crystal & space group & case & theory & remark & result & experimental value \\
\hline
Y$_{2}$O$_{2}$Te (100) surface & I4/mmm & atoms: as cut & band alignment in G0W0 (on r2SCAN's bands) & - & G0W0 ionization potential 5.33 eV; G0W0 electron affinity 3.08 eV & - \\
Rh2Cd2B & Cmcm & - & r2SCANh & - & heat of formation -0.4 eV per atom & - \\
Ge$_{3}$Se$_{2}$S & Pnma & start: r²SCAN & G0W0@r2SCAN & - & smallest vertical quasi-particle gap at the G₀W₀ level with an r²SCAN reference 1.70 eV; offset of the smallest direct gap above the band gap in G0W0 starting from r2SCAN 0.00 eV & - \\
GaSiSe & R$\bar{3}$m & - & evGW0 from r2SCAN & - & E$_{g}$^dir (evGW₀) 2.07 eV & - \\
Bi8Rh8O27 & R3m & - & r2SCAN & - & magnetization M 0.0 Bohr magnetons per atom & - \\
Chevrel LiMo$_{6}$Se$_{8}$ & - & - & r2SCAN & the magnetic order is undecided & largest atom-resolved magnetic moment 0.05 μ_B; magnetization 0.02 T; magnitude of the spin polarization at the Fermi level 10 %; energy by which FM order is favored over the best competing order 0.0 meV per magnetic atom & - \\
Tb$_{4}$RuGa$_{12}$ (111) surface & Im$\bar{3}$m & - & PET-MAD & - & adsorption energy of intact N$_{2}$ from a machine-learned potential, with geometries optimized by the same potential -1.36 eV & - \\
Ag$_{2}$CdSiTe$_{4}$ & I$\bar{4}$ & elements: metals & r2SCAN & - & minimum site-exchange energy of two unlike atoms 0.19 eV & - \\
Sr$_{5}$Si$_{2}$N$_{6}$ & P2$_{1}$2$_{1}$2$_{1}$ & - & r2SCAN & - & clamped-ion permittivity ε$_{∞}$ computed with the r2SCAN functional 5.00 & - \\
Co$_{2}$Al & P$\bar{3}$m1 & - & r2SCAN & - & average energy of a set of vacancies 1.25 eV & - \\
tetragonal Sr$_{8}$Fe$_{8}$O$_{23}$ & - & - & r2SCAN+U & - & mass per unit volume 5.47 g/cm³; E$_{compound}$ − E$_{competing}$ phases 2 meV per atom; DOS at the Fermi level 0.07 per eV per atom & - \\
LaAgO3 & R-3c & - & r2SCAN+rVV10 & the magnetic order is undecided & largest atom-resolved magnetic moment 0.12 μ_B; magnetization 0.00 T; magnitude of the spin polarization at the Fermi level 0.00 %; energy by which FM order is favored over the best competing order 0.0 meV per magnetic atom & - \\
Rh$_{3}$Ge$_{2}$Si & P1 & - & RPBE & - & ΔE_H* − ΔE_O* (RPBE) -0.35 eV & - \\
Fe$_{8}$Ga & R$\bar{3}$ & - & r2SCAN & - & largest atom-resolved magnetic moment 2.78 μ_B; magnetization 2.22 T; magnitude of the spin polarization at the Fermi level 34 %; energy by which FM order is favored over the best competing order 263 meV per magnetic atom & - \\
ordered CdSe$_{0.5}$S$_{0.5}$ (10$\bar{1}$0) surface & P3m1 & - & r2SCAN+rVV10 & - & semilocal electron affinity χ = E$_{vac}$ − E$_{C}$ 4.89 eV; semilocal ionisation potential IP = E$_{vac}$ − E$_{V}$ 6.07 eV & - \\
CsMgF$_{3}$ & Pm$\bar{3}$m & - & r2SCAN & - & heat of formation -3.5 eV per atom & - \\
cation-ordered orthorhombic ZnTiN$_{2}$ & - & - & r2SCAN+rVV10 & - & volume per atom 12 Å^3/atom & - \\
C54 TiSi$_{2}$ (101) surface & Fddd & - & r2SCAN & - & E$_{vac}$ − E$_{F}$ 5.0 eV & TiSi2 (Fddd): work function = 4 eV \\
PbSnTe$_{2}$ (001) surface & P4/mmm & - & r2SCAN+rVV10 & - & γ$_{surf}$ 0.3 J m-2 & - \\
Y$_{3}$HfO$_{6}$ & P2$_{1}$/m & - & r2SCAN & - & B$_{0}$ 151 GPa & - \\
ScNbNi$_{2}$Sn$_{2}$ & R3m & - & derived from HSE06, and from the study of doping limits (r2SCAN, against HSE06's band edges) & - & energy difference between the n-type and p-type doping limits 0.99 eV & - \\
YNi$_{2}$Si (110) surface & Pnma & without spin polarization & PBEsol & - & E$_{vac}$ − E$_{F}$ 3.7 eV & - \\
Hf$_{2}$Ni$_{2}$Pd (112) surface & I4/mmm & without spin polarization & r2SCAN & - & γ$_{surf}$ 1.9 J m-2 & - \\
rhombohedral LaAlO$_{3}$ & - & - & r2SCAN & - & mass per unit volume 6.52 g/cm³; E$_{compound}$ − E$_{competing}$ phases -69 meV per atom; cohesive energy per atom 6.82 eV per atom & density = 6.51 g/cm³ (rhombohedral perovskite) \\